First-principles data

Si vacancy near the SiO2/4H-SiC interface, with SiO2 on both polar faces, 6.4 Å beneath the SiO2-covered (000-1) C face of 4H-SiC, interface 2, site coordinated to 4 C by r2SCAN (remark: one site in one model; the same calculation in HSE06 missed its lab check) => transition level above valence band of 4H-SiC (-1/-2) 2.00 eV, transition level above valence band of 4H-SiC (-2/-3) 2.35 eV
O vacancy near the Al2O3/4H-SiC(0001) interface, a-Al2O3/4H-SiC(000-1) C-face, interface 2, 5.3 Å into the a-Al2O3, site bonded to 3 Al by TASK (remark: one site in one model; a metastable level in HSE06; a lower structure may be missing; the same calculation in HSE06 missed its lab check) => transition level above valence band of 4H-SiC (+2/+1) 2.38 eV